Calculated properties

r²SCAN+rVV10 gives a single Cu adatom on Cu(111) with 25% of the surface-layer atoms replaced by Zn (remark: the added element's arrangement is assumed) a distance to the nearest Cu atom (at its lowest site) of 2.36 Å, a height above the clean surface's outermost atom (at its lowest site) of 1.69 Å, a Bader charge (at its lowest site) of 0.03 e and a magnitude of its Hirshfeld spin moment (at its lowest site) of 0.00 μB.
r²SCAN+rVV10 predicts that a single Cu adatom on a (1×1) Cu monolayer on W(110) (remark: the added element's arrangement is assumed) has a distance to the nearest Cu atom (at its lowest site) of 2.30 Å, a height above the clean surface's outermost atom (at its lowest site) of 1.48 Å, a Bader charge (at its lowest site) of -0.08 e and a magnitude of its Hirshfeld spin moment (at its lowest site) of 0.00 μB.